DFT results

Compound, Space group, System, Functional, Remark, Result, experiment
trigonal Ca2SrF6, "P-3m1, No. 164", -, r²SCAN, -, direction-averaged hole mass m_h (harmonic mean) 2.516 mₑ, -
Mg2TiSiO6, Cm, on the lattice of Mg2SiGeO6, r²SCAN, -, direction-averaged hole mass m_h (harmonic mean) 3.747 mₑ, -
WSSe, -, "isolated sheet, ε_yy = +3%, other strain components zero, y in-plane and ⊥ shortest lattice vector", GGA-PBEsol, -, "direction-averaged hole mass m_h (harmonic mean) 0.405 mₑ; ΔE vs. the undeformed cell 10.59 meV atom⁻¹; σ_2D (uniaxial, tensile positive) 3.767 N/m", -
rhombohedral FeLaSr2O6, "R-3, No. 148", -, GGA-PBE, doubtful, direction-averaged hole mass m_h (harmonic mean) 2.308 mₑ, -
normal spinel Ga2CoO4, -, uniaxially strained by +2% along [110], GGA-PBE, doubtful, direction-averaged hole mass m_h (harmonic mean) 3.318 mₑ, -
trigonal Cd4SeTe3, "P3m1, No. 156", "+2% (0001) biaxial strain, out-of-plane dimension fixed", GGA-PBEsol, -, direction-averaged hole mass m_h (harmonic mean) 0.119 mₑ; ΔE vs. the undeformed cell 6.900 meV atom⁻¹; direction-averaged in-plane stress σ_ip (positive for tension) 1.803 GPa, -
InScO3, Cm, on the lattice of InGaO3, DFT-LDA, -, direction-averaged hole mass m_h (harmonic mean) 1.424 mₑ, -
hexagonal GaInY2O6, "P-6m2, No. 187", uniaxially strained by -2% along [1-100], GGA-PBEsol, -, direction-averaged hole mass m_h (harmonic mean) 1.188 mₑ; ΔE vs. the undeformed cell 2.656 meV atom⁻¹; applied uniaxial stress (σ > 0 for tension) -3.087 GPa, -
HfPtS2Se2, Pm, -, GGA-PBE, -, direction-averaged hole mass m_h (harmonic mean) 0.726 mₑ, -
orthorhombic SnZrPb2O6, "Pmm2, No. 25", uniaxially strained by +1.5% along [100], r²SCAN, doubtful, direction-averaged hole mass m_h (harmonic mean) 1.695 mₑ, -
orthorhombic Al3Ga2Sb5, "Imm2, No. 44", "-2.25% (100) biaxial strain, out-of-plane dimension fixed", r²SCAN, -, direction-averaged hole mass m_h (harmonic mean) 0.182 mₑ; ΔE vs. the undeformed cell 13.33 meV atom⁻¹; direction-averaged in-plane stress σ_ip (positive for tension) -3.348 GPa, -
trigonal Zn8S7Se, "P3m1, No. 156", at 10 GPa, GGA-PBEsol, -, direction-averaged hole mass m_h (harmonic mean) 0.422 mₑ, -
PbAl2ZrO6, P-3m1, -, GGA-PBE, -, direction-averaged hole mass m_h (harmonic mean) 1.493 mₑ, -
rhombohedral GaAlO3, "R3c, No. 161", uniaxially strained by +0.5% along [0001], GGA-PBEsol, -, direction-averaged hole mass m_h (harmonic mean) 1.461 mₑ; ΔE vs. the undeformed cell 0.200 meV atom⁻¹, -
monoclinic Sn3TiMg2O10, "Cm, No. 8", -, GGA-PBE, doubtful, direction-averaged hole mass m_h (harmonic mean) 2.615 mₑ, -
Ge3Si3N8, R3, "-3.6% uniaxial strain along [0001], other dimensions held", PBE+D3, doubtful, direction-averaged hole mass m_h (harmonic mean) 1.306 mₑ, -
Zr2La2O7 pyrochlore, -, -, GGA-PBE, doubtful, direction-averaged hole mass m_h (harmonic mean) 1.381 mₑ, -
ZrCl4, P2/c, -1% uniaxial strain along [100], PBE+D3(BJ), doubtful, direction-averaged hole mass m_h (harmonic mean) 1.856 mₑ, -
orthorhombic TiSiO4, "Cmmm, No. 65", -, GGA-PBEsol, -, direction-averaged hole mass m_h (harmonic mean) 1.772 mₑ; modulus of rigidity (Hill average) 149.6 GPa; modulus of elasticity (Hill average) 375.8 GPa; Voigt-Reuss-Hill Poisson ratio ν_VRH 0.256; isotropic aggregate V_P 10.36 km/s, -
orthorhombic SnSi2O6, "C222, No. 21", using the GeSi2O6 cell parameters, r²SCAN, doubtful, direction-averaged hole mass m_h (harmonic mean) 2.052 mₑ, -
4H-ZnS, -, -, GGA-PBEsol, -, direction-averaged hole mass m_h (harmonic mean) 0.391 mₑ, "ZnS (phase not stated): hole mass = 0.58 m_e (300 K, zincblende and wurtzite not distinguished)"
Pb5STe4, I4/mmm, -, AM05, -, direction-averaged hole mass m_h (harmonic mean) 0.123 mₑ, -
monoclinic AgCuK4P2, "C2/m, No. 12", -, GGA-PBEsol, -, direction-averaged hole mass m_h (harmonic mean) 1.857 mₑ, -
Pb8S6SeTe, R-3m, -0.5% uniaxial strain along [0001], GGA-PBE, doubtful, direction-averaged hole mass m_h (harmonic mean) 0.146 mₑ, -
hexagonal SiO2, "P6222, No. 180", "biaxial ε_∥ = +0.8%, (10-10) plane", GLLB-SC, doubtful, direction-averaged hole mass m_h (harmonic mean) 3.615 mₑ, -
orthorhombic TaPb2ScO6, "Pmm2, No. 25", -, GGA-PBEsol, doubtful, direction-averaged hole mass m_h (harmonic mean) 0.520 mₑ, -
trigonal Al4Ga4P7As, "P3m1, No. 156", "ε = +1% along [0001], all other strain components zero", PBE+D3, -, direction-averaged hole mass m_h (harmonic mean) 0.280 mₑ, -
monoclinic Mg3CdSe2Te2, "Pm, No. 6", -, BLYP+D3, -, direction-averaged hole mass m_h (harmonic mean) 0.430 mₑ, -
tetragonal Al2AsSb, "P-4m2, No. 115", uniaxially strained by -1% along [100], GGA-PBEsol, -, direction-averaged hole mass m_h (harmonic mean) 0.188 mₑ; ΔE vs. the undeformed cell 0.781 meV atom⁻¹; applied uniaxial stress (σ > 0 for tension) -0.916 GPa, -
trigonal ScBN2, "P3m1, No. 156", -, SCAN, -, direction-averaged hole mass m_h (harmonic mean) 1.171 mₑ, -
rhombohedral K5F3Cl2, "R-3m, No. 166", at 3 GPa, r²SCAN, -, direction-averaged hole mass m_h (harmonic mean) 2.126 mₑ, -
trigonal HfSiC2, "P3m1, No. 156", -, WC, -, direction-averaged hole mass m_h (harmonic mean) 0.732 mₑ, -